DFT results

## MoZrO2 in No. 174
GGA-PBE results
heat of formation: -1.62 eV/atom

## Sn7SiC8 in P3m1
WC results
remark: doubtful: it includes the strain energy of another functional's geometry
heat of formation: 1.01 eV/atom

## CuAuP in No. 129
GGA-PBEsol results
heat of formation: 0.21 eV/atom

## Pb2InNbO6 in Amm2
GGA-PBE results
heat of formation: -1.81 eV/atom

## Si2GeSn in No. 156
GGA-PBE results
heat of formation: 0.14 eV/atom

## Pt2SnS3Se3 in No. 156
GGA-PBEsol results
remark: doubtful: it includes the strain energy of another functional's geometry
heat of formation: -0.37 eV/atom

## Mo3WS8 in No. 44
optB86b-vdW results
remark: doubtful: it includes the strain energy of another functional's geometry
heat of formation: -1.04 eV/atom

## La3Ag in P63/mmc
GGA-PBEsol results
heat of formation: -0.02 eV/atom

## CuMgO2 in No. 166
GGA-PBE results
heat of formation: -1.49 eV/atom

## Ga4Ge in No. 166
LDA results
heat of formation: 0.13 eV/atom

## Sn5Sb in No. 8
PET-OMAD-S (machine-learned potential) results
heat of formation: -0.02 eV/atom

## NiNaCsF6 in No. 216
GGA-PBE results
heat of formation: -2.11 eV/atom

## VNiCa2O6 in No. 123
GGA-PBE results
heat of formation: -2.22 eV/atom

## WMoO6 in P21/m, P21/m order with 33% unlike pairs
LDA results
remark: doubtful: it includes the strain energy of another functional's geometry
heat of formation: -2.27 eV/atom

## ZrHfSr2O6 in No. 123
LDA results
remark: doubtful: it includes the strain energy of another functional's geometry
heat of formation: -3.69 eV/atom

## Ni2AuFe in No. 51
PET-OMat-S (machine-learned potential) results
heat of formation: 0.04 eV/atom